DFT results

Ti2MoGe2 (titanium molybdenum germanide) (space group P4/mbm, #127)
functional: r2SCAN
formation energy from the elements: -0.60 eV/atom

LaSe2 (lanthanum selenide) (space group Immm, #71), (100)-oriented surface, thickness t = 4.3 Å
functional: LDA
calculated minimum direct band gap: 1.524 eV

NiV2Se4 (nickel vanadium selenide) (space group C2/m, #12), (010)-oriented surface, thickness t = 6.7 Å
functional: SevenNet-l3i5 (machine-learned potential)
surface energy γ: 0.42 J/m²

intermetallic NbRhCo4 (space group F-43m, #216), neutral Nb_Co, supercell size: 24 atoms, reference: pure elements
functional: vdW-DF2
remark: doubtful: it includes the strain energy of another functional's geometry
ΔEf: 1.04 eV

Pt4Cu3Al (space group C2/m)
functional: LDA
average DOS within approximately ±0.4 eV of the Fermi level: 0.447 states/eV per atom

B2 TiCo (space group Pm-3m), Pd substituting for Ti, 1 in 16
functional: PBEsol
substitution energy E_sub: -0.27 eV

Ag3Zn3Ga2 (space group C2/m), (010) surface, 5.1 Å film
functional: HSE06
remark: doubtful: it includes the strain energy of another functional's geometry
surface energy γ: 0.79 J/m²

intermetallic RuPt (space group R-3m, #166)
functional: HSE06
average DOS within approximately ±0.2 eV of the Fermi level: 0.729 states/eV per atom
mean Fermi velocity ⟨vF⟩: 7.034 10⁵ m/s

Be2CuGaTe4 (beryllium copper gallium telluride) (space group I-42m, #121), Se_Te, substitution level 1/16
functional: r2SCAN0
calculated maximum gap around the Fermi energy: 2.489 eV
calculated energy gap between occupied and unoccupied states: 2.489 eV

intermetallic Cu3Ag4AuAl (space group Cm, #8)
functional: LDA
average DOS within approximately ±0.4 eV of the Fermi level: 0.294 states/eV per atom

Fe5Si (iron silicide) (space group P4/mmm, #123)
functional: r2SCAN
magnetic moment: 2.05 μ_B/atom

NbW2ReSe8 (space group Imm2), neutral F interstitial, 24-atom cell, from the pure elements
functional: rVV10
ΔEf: -0.43 eV